Calculated properties

With TM, we obtain for PtRu (space group R$\bar{3}$m) an average DOS within approximately ±0.2 eV of the Fermi level of 0.959 states/eV per atom and a mean magnitude of the group velocity on the Fermi surface of 5.297 10⁵ m/s.